## InGaPAs (P3m1), Hg incorporated on the In sublattice (Hg_{In}) (next to 3 As and 1 P), 1 out of 8
MACE-MPA-0 (machine-learned potential) results
energy of substitution: 0.84 eV

## CdO(001) (Fm-3m), 9.4 Å slab
DFT (LDA) results
remark: doubtful: it includes the strain energy of another functional's geometry
γ_surf: 0.86 J m-2
measured: CdO (Fm-3m): mean surface energy 0.5 J/m² (rough surface enthalpy from heat of dissolution of powder, heat of solution calorimetry)

## ordered TaAs0.5P0.5 (Pc)
optB88-vdW results
mixing energy relative to TaAs and TaP in the I41md structure: 19.35 meV/atom

## Al4Te2SeS (P3m1)
PET-OMAD-S+D3(BJ) (machine-learned potential) results
E_f: -0.42 eV per atom

## ordered Sn0.5Ge0.5Se (Pmc21)
DFT (LDA) results
me*: 0.23 m₀

## Mo3ReS5Te2Se (Pm)
rev-vdW-DF2 results
E_f: -0.62 eV per atom

## SrZn2Si2(010) (Imm2), 6.6 Å slab
DFT-PBE results
γ_surf: 0.64 J m-2

## Heusler Co2ZnGe(110), 4.0 Å slab
MACE-MPA-0 (machine-learned potential) results
γ_surf: 1.30 J m-2

## Pb3Sn2SSe4(11-20) (R3m), 6.4 Å slab
hybrid DFT (HSE06) results
computed Eg^dir: 1.069 eV

## ordered Na0.5Li0.5H (P4/mmm)
DFT-PBE results
V/N: 11.3 Å3/atom

## zinc-blende ZnTe, Se incorporated on the Te sublattice (Se_{Te}), 1 out of 16
DFT (LDA) results
remark: doubtful
energy of substitution: -0.42 eV

## 2H-WS2 (P63/mmc), sheet, 1 layer
DFT (LDA) results
E_f: -1.01 eV per atom

## Li2Ga2SiGe (P-4m2), neutral Si vacancy, 24-atom cell
DFT (r2SCAN) results
mean radial displacement of the defect's first coordination shell (positive outward): 0.122 Å
maximum host-atom displacement: 2.116 Å

## K4HgP2 (R-3m)
DFT (r2SCAN) results
highest zone-center phonon frequency of the computed cell: 330.3 cm^-1

## MgZnHf2O6 (R3)
DFT-PBE results
direction-averaged optical dielectric constant: 4.374
n∞ (orientational average): 2.091
birefringence (ne − no): -0.023

## ordered Ga0.2Al0.8Sb(11-20) (R3m), 6.5 Å slab
DFT (r2SCAN) results
γ_surf: 0.66 J m-2